Computed values

Formula & Space group & Functional & Energy above hull [meV/atom] & Cohesive energy [eV/atom] & Density [g/cm³] \\
\hline
CsBaMg2F7 & P4/mmm, #123 & r2SCAN & 29 & 4.88 & 4.28 \\